DFT results

At the RPBE ΔSCF on r2SCAN+rVV10 geometries level, a C atom (bonded to H and 2 C, and to Mo of the surface; C-C 1.43 to 1.45 Å, C-surface Mo 2.53 Å) of intact adsorbed pyridine on bare Mo(110) (coverage 0.89 per nm²) (remark: not checked against measurements) shows a core-level C 1s binding-energy shift (relative to C bonded to H and 2 C in gaseous pyridine, 1.39 and 1.39 Å from its heavy neighbours, after adding the adsorbate-free surface's work function) of -1.91 eV.
According to r2SCAN ΔSCF on r2SCAN+rVV10 geometries, a C atom (bonded to 2 H, N and C; one of 4 alike) of intact adsorbed Zr(NEtMe)4 on hydroxylated α-Al₂O₃(0001) (15.3 bridging OH/nm²) (adsorbate coverage of 0.73 per nm²) (remark: not checked against measurements) has a core-level C 1s binding-energy shift (relative to C bonded to 2 H, N and C in gaseous Zr(NEtMe)4) of -1.01 eV, an initial-state part of the C 1s shift (relative to C bonded to 2 H, N and C in gaseous Zr(NEtMe)4) of -0.15 eV and a final-state (screening) part of the C 1s shift (relative to C bonded to 2 H, N and C in gaseous Zr(NEtMe)4) of -0.86 eV.
At the PBEsol ΔSCF on r2SCAN+rVV10 geometries level, a C atom (in CH2; bonded to 2 H, and to O and Si of the surface) of reacted CH2 (turned into CH3O (with OH from the slab, on Si)) on α-quartz SiO2(0001) with 9.7 geminal silanols per nm² (coverage 0.70 per nm²) (remark: not checked against measurements; other products may be lower) shows a core-level C 1s binding-energy shift (relative to C bonded to 4 H in gaseous CH4) of 0.84 eV.
At the PBEsol ΔSCF on r2SCAN+rVV10 geometries level, a C atom (in C5H13AlO; bonded to 3 H and Al; one of 2 alike) of reacted AlMe2(OiPr) (inserted into a surface Si-Si bond) on Si(100)-(2×1), with one H on each dimer atom (coverage 0.85 per nm²) (remark: not checked against measurements; other products may be lower) shows a core-level C 1s binding-energy shift (relative to C bonded to 3 H and Al in gaseous AlMe2(OiPr)) of -1.74 eV.
According to PBEsol ΔSCF on r2SCAN+rVV10 geometries, a C atom (in C9H17HfN2; bonded to 3 H and N; one of 4 alike) of the adsorbed product of the step HfCp(NMe2)3 → Hf(C5H5)(NMe2)2* + NMe2* on clean monoclinic HfO₂(1̄11) slab (adsorbate coverage of 0.76 per nm²) (remark: not checked against measurements; the product may have lower forms) has a core-level C 1s binding-energy shift (relative to C bonded to 3 H and N in gaseous HfCp(NMe2)3) of -0.01 eV.
According to r2SCAN ΔSCF on HSE06 geometries, a C atom (bonded to 1 C at 1.69 Å and 3 Si at 1.91 to 1.96 Å; bonded to the added C; 6.3 Å into the 4H-SiC from the interface at the Si face (0001) of 4H-SiC) at C on Si's site (charge 0; 5.8 Å into the 4H-SiC from the interface at the Si face (0001) of 4H-SiC) in a stack of nitrided SiO2 on the polar faces of 4H-SiC (remark: atoms' shifts narrowly missed their lab check; one small model of the interface) has a core-level C 1s binding-energy shift (relative to the same atom without the defect) of 0.61 eV.
At the RPBE ΔSCF on r2SCAN+rVV10 geometries level, a C atom (bonded to 3 H and C; one of 2 alike) of intact adsorbed Ru(EtCp)2 on clean (0001) surface of ruthenium (adsorbate coverage of 0.99 per nm²) (remark: not checked against measurements; at best metastable, as a reacted form is lower) shows a core-level C 1s binding-energy shift (relative to C bonded to 3 H and C in gaseous Ru(EtCp)2, after adding the adsorbate-free surface's work function) of -0.37 eV.
At the r2SCAN ΔSCF on r2SCAN+rVV10 geometries level, a C atom (bonded to 3 H and C) of intact adsorbed EtCOOH on clean RuAl(110) slab (adsorbate coverage of 1.00 per nm²) (remark: not checked against measurements) shows a core-level C 1s binding-energy shift (relative to C bonded to 3 H and C in gaseous EtCOOH, after adding the adsorbate-free surface's work function) of -1.56 eV, an initial-state part of the C 1s shift (relative to C bonded to 3 H and C in gaseous EtCOOH, after adding the adsorbate-free surface's work function) of 0.62 eV and a final-state (screening) part of the C 1s shift (relative to C bonded to 3 H and C in gaseous EtCOOH, after adding the adsorbate-free surface's work function) of -2.18 eV.
According to PBEsol ΔSCF on r2SCAN+rVV10 geometries, a C atom (bonded to O and Co, and to Si of the surface) of intact adsorbed CoCp(CO)2 on clean NiSi(010) surface (indexed in Pnma with b as the shortest axis) (adsorbate coverage of 0.89 per nm²) (remark: not checked against measurements; the thin slab distorts; the surface is metastable, as it has a lower form; partly dissociated, with a bond stretched by over 18%; a bond of the surface opens) has a core-level C 1s binding-energy shift (relative to C bonded to O and Co in gaseous CoCp(CO)2, after adding the adsorbate-free surface's work function) of -2.54 eV.
According to PBEsol ΔSCF on r2SCAN+rVV10 geometries, a C atom (in C4F2; bonded to F and 2 C) of reacted hexafluorobutadiene (split into C4F2 (on N and Ta) and 4 × F (on Ta)) on adsorbate-free cubic-phase TaN(100) with structural distortion (adsorbate coverage of 0.65 per nm²) (remark: not checked against measurements; the thin slab distorts; the surface is metastable, as it has a lower form; the slab is probably too thin, so it may be 0.4 eV off; other products may be lower) has a core-level C 1s binding-energy shift (relative to C bonded to 2 C and F in gaseous C4F6, after adding the adsorbate-free surface's work function) of -4.46 eV.
According to HSE06 ΔSCF on r2SCAN+rVV10 geometries, a C atom (in C6H16NSi; bonded to 3 H and C; one of 4 alike) of reacted SiH3(NiPr2) (split into C6H16NSi (on Ga and O) and H (on Zn)) on bare non-crystalline InGaZnO₄ (adsorbate coverage of 0.86 per nm²) (remark: not checked against measurements; one small patch, and a learned potential made the glass; other products may be lower) has a core-level C 1s binding-energy shift (relative to C bonded to 3 H and C in gaseous SiH3(NiPr2)) of 0.47 eV.
According to RPBE ΔSCF on r2SCAN+rVV10 geometries, a C atom (bonded to 3 H and C) of intact adsorbed EtSH on bare Ir(111) (coverage 0.98 per nm²) (remark: not checked against measurements) has a core-level C 1s binding-energy shift (relative to C bonded to 3 H and C in gaseous EtSH, after adding the adsorbate-free surface's work function) of -0.97 eV.
At the PBEsol ΔSCF on r2SCAN+rVV10 geometries level, a C atom (bonded to 3 H and N; one of 2 alike) of intact adsorbed HNMe2 on O-terminated TiN(111) (1 ML of O on the sites of the next N layer, with H on one third of the O atoms) (adsorbate coverage of 1.08 per nm²) (remark: not checked against measurements; an idealized termination; at best metastable, as a reacted form is lower; the hole is probably overscreened in this small cell) shows a core-level C 1s binding-energy shift (relative to C bonded to 3 H and N in gaseous HNMe2, after adding the adsorbate-free surface's work function) of -0.57 eV.
According to r2SCAN ΔSCF, C(O)–Hᵢ in monoclinic ZrO₂ (P2₁/c) (charge -1, on the O site with 4 Zr at 2.15 to 2.27 Å, atom: C with 1 H at 1.10 Å, 4 Zr at 2.19 to 2.26 Å and 5 O at 2.67 to 2.80 Å, part of the defect) (remark: such values missed their lab check; less sure, as charge may have moved towards the hole) has a core-level C 1s binding-energy shift (relative to interstitial C at charge +4) of -10.94 eV and a final-state (screening) part of the C 1s shift (relative to interstitial C at charge +4) of -1.35 eV.